Simulation summary

amorphous In-Ga-Zn-O (In:Ga:Zn = 3:1:1), In atom (neighbours O at 2.04, 2.19, 2.20 and 2.26 Å; nearest metal Ga at 3.02 Å; 2.04 Å from the defect) at an O vacancy (charge +1; the missing O was bonded to 2 In and 1 Ga; nearest metals Ga at 1.8 Å, In at 2.0 Å, In at 2.9 Å, In at 3.3 Å and Zn at 3.3 Å) by HSE06 on r²SCAN geometries (remark: not checked against measurements; a learned potential made the glass; this method's Ga and In couplings were 30 to 70% too small in two measured radicals; the isotropic part lacks core polarization; this form is never the stable one in HSE06) -> isotropic ¹¹⁵In hyperfine coupling 2191 MHz, principal ¹¹⁵In hyperfine value (smallest in size) 2136 MHz, principal ¹¹⁵In hyperfine value (middle in size) 2137 MHz, principal ¹¹⁵In hyperfine value (largest in size) 2301 MHz
amorphous In-Ga-Zn-O (In:Ga:Zn = 2:1:2), In atom (neighbours O at 2.08, 2.11, 2.12 and 2.18 Å; H at 2.04 Å; nearest metal Zn at 2.97 Å; 2.04 Å from the defect) at interstitial H (charge 0; as H on metal; nearest metals Zn at 1.7 Å, In at 2.0 Å, Zn at 3.1 Å, In at 3.2 Å and Ga at 3.3 Å) by HSE06 on r²SCAN geometries (remark: a learned potential made the glass; the structure isn't a minimum in HSE06; this method's Ga and In couplings were 30 to 70% too small in two measured radicals; the isotropic part lacks core polarization; this form is never the stable one in HSE06) -> isotropic ¹¹⁵In hyperfine coupling -226 MHz, principal ¹¹⁵In hyperfine value (smallest in size) -186 MHz, principal ¹¹⁵In hyperfine value (middle in size) -241 MHz, principal ¹¹⁵In hyperfine value (largest in size) -249 MHz